Simulation summary

We ran HISS on interstitial O near the interface of Al2O3 on cation-terminated In0.5Ga0.5As(001) (6.0 Å into the In0.5Ga0.5As from interface 2, the lower cation-terminated (001) face of In0.5Ga0.5As against Al2O3, bonded to 1 As + 1 Ga + 1 In at charge +2, bonded to 2 Ga + 2 In at charge -2) (remark: one site in one model; a metastable level in HSE06; its depth differs with its charge; the same calculation in HSE06 missed its lab check) and found that its thermodynamic charge-state transition energy (+2/+1) from the valence band top of In0.5Ga0.5As is 0.37 eV.